Simulation summary

CsBeAlTe2Se (space group C2221, No. 20) was studied in r2SCAN+rVV10, where its magnetic moment per atom equals 0.0 μ_B/atom.

Ir2CuB (space group Cmcm, No. 63) was studied in r2SCAN meta-GGA, where its magnetic moment per atom equals 0.0 μ_B/atom.

Within r2SCAN meta-GGA, Be2BO2(BO3) (space group Ima2) is found to have a magnetic moment per atom of 0.0 μ_B/atom.

CsSc2PaS4 (space group P-6m2, No. 187) was studied in r2SCAN meta-GGA (remark: the magnetic order is undecided), where its magnetic moment per atom equals 0.2 μ_B/atom.

Ti3Hg4B4 (space group P-3m1, No. 164) was studied in r2SCAN meta-GGA, where its magnetic moment per atom equals 0.0 μ_B/atom.

LiY7Cu16O32 (space group P2, No. 3) was studied in HSE06 hybrid DFT (remark: the magnetic order is undecided), where its magnetic moment per atom equals 0.0 μ_B/atom.

Ni2Pt3Si3 (space group Pbam, No. 55) was studied in r2SCAN meta-GGA, where its magnetic moment per atom equals 0.0 μ_B/atom.

Within r2SCAN+rVV10, Ta8Nb8PbSe7 (space group P4mm, No. 99) is found to have a magnetic moment per atom of 0.0 μ_B/atom.

double perovskite Y2CoMnO6 was studied in HSE06 hybrid DFT, where its magnetic moment per atom equals 0.6 μ_B/atom.

Li2PtSn (space group F-43m) was studied in r2SCAN meta-GGA, where its magnetic moment per atom equals 0.0 μ_B/atom.

Within r2SCAN+rVV10, alluaudite-type NaCdIn2(PO4)3 is found to have a magnetic moment per atom of 0.0 μ_B/atom.

KLuO2 (space group R-3m, No. 166) was studied in r2SCAN+rVV10, where its magnetic moment per atom equals 0.0 μ_B/atom.